single Cl-for-O substitution in an amorphous oxide with cation composition In:Ga:Zn = 3:1:1, where the host O had one 1.83 Å bond to Ga and two bonds to In of 2.07 and 2.20 Å / hybrid DFT (HSE06) (remark: a learned potential made the glass; not checked against measurements; one site in one model; includes a lasting rearrangement of the glass) / incorporation energy of ½Cl2 into the O vacancy (initial charge 0, final charge +1, Fermi energy at the CBM, negative if exothermic) -2.13 eV / incorporation energy of ½Cl2 into the O vacancy (initial charge +2, final charge +1, Fermi energy at the CBM, negative if exothermic) -2.27 eV
single Cl-for-O substitution in an amorphous oxide with cation composition In:Ga:Zn = 4:1:1, O site with bonds of 2.00 Å to Ga, 2.07 Å to Zn, and 2.27 and 2.30 Å to In before substitution / HISS (remark: a learned potential made the glass; not checked against measurements; one site in one model) / incorporation energy of ½Cl2 into the O vacancy (initial charge +2, final charge +1, Fermi energy at the CBM, negative if exothermic) -1.93 eV
F-doped amorphous In-Ga-O (one F_O, In:Ga = 1:5), O site, originally CN = 3 with r(O–Ga) = 1.84, 1.87 Å and r(O–In) = 2.09 Å / DFT (r2SCAN) (remark: a learned potential made the glass; not checked against measurements; one site in one model; includes a lasting rearrangement of the glass) / incorporation energy of ½F2 into the O vacancy (initial charge 0, final charge +1, Fermi energy at the CBM, negative if exothermic) -4.99 eV
single Cl-for-O substitution in an amorphous oxide with cation composition In:Ga:Zn = 1:3:6, O site, originally CN = 3 with r(O–Ga) = 1.82, 1.83 Å and r(O–Zn) = 1.98 Å / hybrid DFT (HSE06) (remark: a learned potential made the glass; not checked against measurements; one site in one model; includes a lasting rearrangement of the glass) / incorporation energy of ½Cl2 into the O vacancy (initial charge 0, final charge +1, Fermi energy at the CBM, negative if exothermic) -0.79 eV / incorporation energy of ½Cl2 into the O vacancy (initial charge +2, final charge +1, Fermi energy at the CBM, negative if exothermic) -2.19 eV